{"formula": "MgFePd6", "sg": "I4mm", "xc": "PBEsol+DMFT", "largest lasting moment of a d shell in the paramagnet [μB]": 3.061, "largest instantaneous moment of a d shell [μB]": 3.162}
{"formula": "Ca2MgRhO6", "sg": "R-3", "case": "-1.2% biaxial strain in the (0001) plane", "xc": "PBEsol+DMFT", "remark": "not the ground state", "largest lasting moment of a d shell in the paramagnet [μB]": 1.433, "largest instantaneous moment of a d shell [μB]": 2.010}
{"formula": "RhPt5Cu4", "sg": "P4/mmm", "xc": "PBEsol+DMFT", "largest lasting moment of a d shell in the paramagnet [μB]": 0.302, "largest instantaneous moment of a d shell [μB]": 1.278, "mass enhancement of the quasiparticles": 1.076}
{"formula": "Fe₅Co₂", "sg": "C2/m", "case": "+3% uniaxial deformation along [010]", "xc": "PBEsol+DMFT", "largest lasting moment of a d shell in the paramagnet [μB]": 1.985, "largest instantaneous moment of a d shell [μB]": 2.448}
{"formula": "Ni₅Cu₂", "sg": "Immm", "xc": "PBEsol+DMFT", "largest lasting moment of a d shell in the paramagnet [μB]": 0.320, "largest instantaneous moment of a d shell [μB]": 1.025, "mass enhancement of the quasiparticles": 2.247}
{"formula": "ZrMnNi4Te6", "sg": "Pm", "xc": "PBEsol+DMFT", "largest lasting moment of a d shell in the paramagnet [μB]": 3.496, "largest instantaneous moment of a d shell [μB]": 3.671}
{"formula": "Y₂Ni₃MnGe₄", "sg": "P4̄m2", "case": "biaxial ε_∥ = -2.4%, (001) plane", "xc": "PBEsol+DMFT", "largest lasting moment of a d shell in the paramagnet [μB]": 2.892, "largest instantaneous moment of a d shell [μB]": 3.219}
{"formula": "MnTe", "sg": "P63/mmc", "xc": "PBEsol+DMFT", "remark": "not the ground state", "largest lasting moment of a d shell in the paramagnet [μB]": 3.597, "largest instantaneous moment of a d shell [μB]": 3.728}
{"formula": "C15 ScCo₂", "case": "constrained to the UCo₂ lattice", "xc": "PBEsol+DMFT", "largest lasting moment of a d shell in the paramagnet [μB]": 0.295, "largest instantaneous moment of a d shell [μB]": 1.468, "mass enhancement of the quasiparticles": 1.514}
{"formula": "FeCu₂Au", "sg": "R3̄m", "case": "constrained to the FePd₂Au lattice", "xc": "PBEsol+DMFT", "largest lasting moment of a d shell in the paramagnet [μB]": 2.646, "largest instantaneous moment of a d shell [μB]": 2.811}
{"formula": "Ta₂RuSi₂", "sg": "P4/mbm", "xc": "PBEsol+DMFT", "largest lasting moment of a d shell in the paramagnet [μB]": 0.000, "largest instantaneous moment of a d shell [μB]": 1.443, "mass enhancement of the quasiparticles": 1.018}
{"formula": "MnCo2In3", "sg": "P4/mmm", "xc": "PBEsol+DMFT", "largest lasting moment of a d shell in the paramagnet [μB]": 3.149, "largest instantaneous moment of a d shell [μB]": 3.373}
{"formula": "MnCuZn₆", "sg": "P4/mmm", "case": "biaxial ε_∥ = +1%, (001) plane", "xc": "PBEsol+DMFT", "largest lasting moment of a d shell in the paramagnet [μB]": 2.686, "largest instantaneous moment of a d shell [μB]": 2.971}
{"formula": "Ru3Sn4", "sg": "R-3m", "xc": "PBEsol+DMFT", "largest lasting moment of a d shell in the paramagnet [μB]": 0.104, "largest instantaneous moment of a d shell [μB]": 1.437, "mass enhancement of the quasiparticles": 1.145}
{"formula": "LaCoAs", "sg": "I4₁md", "xc": "PBEsol+DMFT", "largest lasting moment of a d shell in the paramagnet [μB]": 0.440, "largest instantaneous moment of a d shell [μB]": 1.479, "mass enhancement of the quasiparticles": 1.568}
{"formula": "Ag₃CuBr₈", "sg": "R3̄m", "xc": "PBEsol+DMFT", "largest lasting moment of a d shell in the paramagnet [μB]": 0.004, "largest instantaneous moment of a d shell [μB]": 0.211, "mass enhancement of the quasiparticles": 1.000}